Calculated properties

Bi3SbTe6 in Cm by PBEsol+D3 -> computed VBM–CBM gap 0.2 eV
CdPb3O4 in P4mm by r2SCAN+rVV10 -> computed VBM–CBM gap 1.6 eV
CdHgBr4 in C2/m, ultrathin sheet, 1L nanosheet by HSE06@PBE -> computed VBM–CBM gap 3.3 eV
Sn2S3Te in Pm by LDA -> computed VBM–CBM gap 0.0 eV
Bi4AsTe4I in C2/m by PBE -> computed VBM–CBM gap 0.1 eV
InSbY3Al3N8 in Pm by HSE06@PBE -> computed VBM–CBM gap 2.2 eV
Ru2Sb2TeS in P21 by PBEsol -> computed VBM–CBM gap 0.7 eV
wurtzite MgTe in P63mc, (10-10) surface, 4.0 Å film by LAK -> computed VBM–CBM gap 3.4 eV [lab value: bulk MgTe (β, wurtzite, P63mc): band gap 3.49 eV (direct)]
CaZrSi2 in Amm2, (010) surface, 8.2 Å film by PBE -> computed VBM–CBM gap 0.0 eV
TiPI in P3m1 by PBE+D3(BJ) -> computed VBM–CBM gap 0.6 eV
In2GaAl2As5(010) slab in Cm, 8.3 Å thick layer by PBEsol -> computed VBM–CBM gap 1.0 eV
HfTiSi2 in Pmn21 by vdW-DF-cx -> computed VBM–CBM gap 0.0 eV